DFT results

| crystal | symmetry | case | functional | remark | result |
|---|---|---|---|---|---|
| CNb | No. 225 | platinum diffusion by exchange with a vacancy, Nb-site substitutional–vacancy pair, vacancy also on the Nb site | r²SCAN | - | Bader charge on Pt at the saddle point -0.01 e; magnetic moment of Pt at the transition state 0 μB; saddle-point relaxation volume 4.2 Å^3; nearest platinum-carbon distance at the transition state 2.04 angstrom |
| sphalerite (SZn) | - | hydrogen interstitial (H_i), net spin moment: 0 μB for charge +1, 1 μB for charge 0 | HSE06 | one charge is never the lowest (negative U) | mass-weighted displacement ΔQ between charge states +1 and 0 7.70 amu^½ Å; maximum atomic displacement between charge states +1 and 0 2.27 angstrom |
| B2Nb | No. 191 | lanthanum replacing niobium (La_Nb) | PBEsol on r2SCAN geometries | not checked against measurements | defect formation energy of dissolved La, chemical potentials fixed by bulk La and bulk Nb 3.83 eV |
| hydrogenated amorphous SiCN with 21 atomic percent hydrogen (simulated as Si46N32C26H28) | - | reaction Si-C + HCl → Si-Cl + H-C of one molecule with one Si-C bond, at one 1.96 Å bond picked for a low transition state and as typical, with the attacked Si bonded to 2 N and 2 C, and the leaving C to 1 H and 3 Si at angles of 106°, 114° and 120° to the bond | r2SCAN on r2SCAN+rVV10 geometries | barely checked against measurements; the glass is a bond-switching model; this glass's gap and easiest reactions may be those of defects; probably about 0.2 eV too low, to judge by coupled cluster on molecules | ΔE‡ (relative to the separated gas molecule and glass) 0.75 eV; activation barrier ΔE‡ referenced to the molecule's most stable precursor state at the bond 1.02 eV |